First-principles data

We ran r²SCAN+rVV10 on potassium amide (space group P21/m, #11) and found that its elastic stiffness C46 is 0.5 GPa.

When PdIn (space group Pm-3m, #221) is calculated with DFT (r2SCAN), the palladium 4d density of states at the Fermi energy per eV per palladium atom is 0.20, the indium 5s density of states at the Fermi energy per eV per indium atom is 0.078 and the indium 5p density of states at the Fermi energy per eV per indium atom is 0.29.

We ran r²SCAN+rVV10 on NaEuHgSb (space group F-43m) and found that its m*_DOS (electrons) is 0.90 m_0, its effective density of states in the conduction band at 300 K is 2.2e+19 cm^-3, its separation between the lowest conduction band and the next one of the same spin is 0.45 eV, its energy separation to the opposite-spin conduction band minimum is 0.24 eV, its hole effective mass is 0.55 m_0 and its hole DOS mass mdh is 3.4 m_0.

We ran DFT (r2SCAN) on BaHo2ZnO5 (space group Pnma, #62) and found that its CBM effective mass is 0.95 m_0.